Computed values

With r2SCAN, we obtain for PtGaGe (F-43m) a density of states within about 0.2 eV of the Fermi energy of 0.317 states/eV per atom and a mean Fermi velocity ⟨vF⟩ of 9.688 10⁵ m/s.
Calculations on the (10-10) surface plane of Sr-Pd-Ga compound SrPd2Ga (#194) (3.8 Å film) with PBEsol yield a density of states within about 0.2 eV of the Fermi energy of 0.553 states/eV per atom.